Task: estimate the HSE06 result for AlS (R3̄m).
Answer: theoretical band gap 2.1 eV

Q: What does EAM (force field) give for WAl₅ (R32) (uniaxial strain ∥ [11̄00]: +3.6%, transverse dimensions constant) (remark: doubtful: it relaxed to a cell whose proportions differ from the given one's by over 8%)?
A: The lowest optical phonon at the zone centre (negative if imaginary) is 39.96 cm⁻¹.

Task: estimate the LDA result for Mg2HgZnSe4 (Pmm2).
Answer: bulk modulus 56 GPa

Task: estimate the HSE06 result for V₂Al (Cmcm) (at a pressure of 9 GPa) (remark: without LO-TO splitting).
Answer: highest zone-center phonon 420 cm-1